Simulation summary

DFT-r2SCAN run on GaP, Y substitutional on Ga (Y(Ga)), net charge 0 e finished: 4-atom average of the P net atomic charge (Bader) at 2.6 Å from the defect center = -1.05 e, 11-atom average of the Ga net atomic charge (Bader) at 3.9 Å from the defect center = 0.79 e, 4-atom average of the P net atomic charge (Bader) at 4.5 Å from the defect center = -0.80 e, Q_Ga (Bader, single atom at r = 5.4 Å from the defect centre) = 0.80 e
DFT-r2SCAN run on InP, P self-interstitial (P(i)), charge +3, atom: P with 4 P at 2.36 to 2.38 Å, part of the defect finished: ground-state Bader charge of P = 0.11 e, shift in the QTAIM atomic charge of P from its value in the defect-free crystal = 0.93 e
r²SCAN on r²SCAN+rVV10 geometries run on (OH + H)/Si(100)-(2×1) (one pair per dimer, all OH on one side of the row), P atom (in Cl2P; bonded to 2 Cl, and to Si of the surface) of reacted PCl3 (split into Cl2P (on Si) and Cl (on Si)), surface coverage 0.85 nm⁻² (remark: the surface is metastable, as it has a lower form; other products may be lower; less sure, as electrons probably drifted into a level that the hole pulls down) finished: QTAIM charge of P in the presence of the core hole, including the hole's charge = 0.26 e, increase in the adsorbate's Bader electron population with the core hole (an overestimate of the charge transfer) = 0.47